Calculated properties

1. Si substituted on the Co site in the B20 CoSi(001)/O-terminated low-quartz SiO2(0001) coincidence interface, substituting on the most compressed Co site, one antisite atom per 1.54 nm², matched at 8:7 surface cells, rotated by 0°, SiO2 strained by 2.9% and 1.8%: r2SCAN (remark: not checked against measurements; an idealized interface, with no sites tried inside the SiO2; the partner has distorted; r2SCAN probably overstates its magnetism; the host has moments that may be an artifact; the interface was relaxed in a higher electronic state) segregation energy from a substitutional site in bulk CoSi (negative if bound) -0.23 eV